At the r2SCAN+rVV10 level, Na3TlBr3Cl (space group Pm-3m, #221) shows a ΔH_f of -1.58 eV atom⁻¹. According to r2SCAN meta-GGA, Cs2ZnF4 (space group Pnma, #62) has a ΔH_f of -2.81 eV atom⁻¹. According to r2SCAN meta-GGA, FePdH (space group R3m) has a ΔH_f of 0.03 eV atom⁻¹. According to r2SCAN meta-GGA, NaBi2InO6 (space group R3, #146) has a ΔH_f of -1.39 eV atom⁻¹. According to r2SCAN+rVV10, Cs2GeSbAs (space group C2/m, #12) has a ΔH_f of -0.51 eV atom⁻¹. At the r2SCAN meta-GGA level, Co2AlB2 (space group Cmmm, #65) (nonmagnetic calculation) shows a ΔH_f of -0.25 eV atom⁻¹. At the r2SCAN meta-GGA level, NaYCu2P2 (space group P-3m1, #164) shows a ΔH_f of -0.85 eV atom⁻¹. According to r2SCAN meta-GGA, LaAlTeO6 (space group P312, #149) has a ΔH_f of -2.59 eV atom⁻¹. According to DFT (PBE), Sc2Zr3Bi3 (space group P63/mcm, #193) has a ΔH_f of -0.39 eV atom⁻¹. At the r2SCAN+rVV10 level, CsInSiS4 (space group P4/nbm, #125) shows a ΔH_f of -1.01 eV atom⁻¹. According to r2SCAN meta-GGA, Lu3Y2Ge3 (space group Amm2, #38) has a ΔH_f of -0.89 eV atom⁻¹. According to r2SCAN meta-GGA, Na5Sb2H (space group R3m, #160) has a ΔH_f of -0.44 eV atom⁻¹. At the r2SCAN meta-GGA level, KPdH2 (space group Cmcm, #63) shows a ΔH_f of -0.02 eV atom⁻¹. According to r2SCAN+rVV10, barium tellurite (BaTeO3) (space group P21/m, #11) has a ΔH_f of -2.15 eV atom⁻¹. At the HSE06+D3 level, zinc indium selenide (ZnIn2Se4) (space group P3m1, #156) shows a ΔH_f of -0.64 eV atom⁻¹. At the r2SCAN meta-GGA level, Tl3TaO4 (space group P63/m, #176) shows a ΔH_f of -1.81 eV atom⁻¹.